Computed values

crystal, space group, system, functional, length of the most stretched Zr–N bond at 15% tensile strain [Å]
ZrN, Fm-3m, "one-dimensional strain normal to (110), laterally clamped", r2SCAN, 2.471